At the rev-vdW-DF2 level, SiMe3(OH) adsorbed on bare W(110) (coverage 0.88 per nm², intact) shows a shortest bond from adsorbate O to surface W of 2.21 Å.